Task: estimate the OFR2 result for InZn3Ag4Sr2 [P-4m2, no. 115].
Answer: density of states within about 0.4 eV of the Fermi level 0.469 states/eV per atom

Q: What does r2SCAN+rVV10 give for an indium-for-silicon substitution in zinc orthosilicate phase II (site fraction 1/4)?
A: The net spin moment of the cell is 1 μB and the largest spin moment on one atom is 0.132 μB.